First-principles data

formula & space group & method & remark & formation energy referenced to the Imm2 phases of HfTi2Fe3Rh3Ga3 and HfTi2Fe3Ir3Ga3 [meV/atom] \\
\hline
Fe3Ga3HfIrRh2Ti2 & Cm & HISS & doubtful: it includes the strain energy of another functional's geometry & -1.558 \\